Calculations on an In atom (bonded to 6 O at 2.11 to 2.32 Å) in amorphous-phase InGaZnO$_4$ (defect-free, quenched sample 3) with r2SCAN with semicore states (remark: such values missed their lab check, which had only other elements; a learned potential made the glass) yield a quadrupole coupling C_Q of ¹¹⁵In of -191 MHz.